Computed values

LaRhSi₂ in No. 11 by r2SCAN => shortest interatomic distance 2.366 Å
Ti8Ni2CuAg in I4/mmm by r2SCAN => density 6.064 g/cc, average nearest-neighbor distance 2.696 Å, unit-cell edge length a 4.193 Å, unit cell dimension c 20.92 Å, mean nearest-neighbour (NN) distance of copper for a coordination number of 12 2.853 Å, mean nearest-neighbour (NN) distance of silver for a coordination number of 12 2.853 Å
Pd₈TaIn₇ in No. 227, far pair by HSE06 => density of electronic states g(E) within roughly 0.4 eV on either side of the Fermi level 0.400 states/eV per atom
MoIr2 in Cmcm, (001) surface, 10.9 Å film by r2SCAN => surface energy σ 2.8 J m⁻²
RuIrNi2Al4 in R-3m by r2SCAN => unit-cell edge length a 4.149 Å, unit cell dimension c 20.34 Å
Cs₂AgNbSe₄ in No. 70, W-for-Nb substitution (WNb), 1 in 4 by r2SCAN => energy of substitution 2.6 eV
BSi2P in I-42d, (110) surface, 5.3 Å film by HSE06 => work function 4.8 eV
BaAu₃Bi₃ in No. 176, neutral vacant Bi site (VBi), 28-atom cell, from the pure elements by LDA (remark: doubtful: it includes the strain energy of another functional's geometry) => defect formation enthalpy ΔHf 1.7 eV
KGeO₆I (112̄0) surface in No. 149, 7.6 Å film by r2SCAN => IP 6.9 eV
MnPdCu4 in F-43m, Re substituting for Mn, 1 in 4 by LDA => density of electronic states g(E) within roughly 0.4 eV on either side of the Fermi level 0.516 states/eV per atom, electron spin polarization in an energy window around EF -16.31 %, net μ_spin per cell 12.7 μ_B, largest local spin magnetic moment μ_spin 3.714 μ_B
Hf₂WAl₃ in No. 166 by PBEsol => density of electronic states g(E) within roughly 0.4 eV on either side of the Fermi level 0.628 states/eV per atom
Co3PdNi2 in P-6m2, (11-20) surface, 5.1 Å film by HSE06 (remark: doubtful: the run may have ended in a false, metastable or unconverged electronic or spin state) => work function 4.3 eV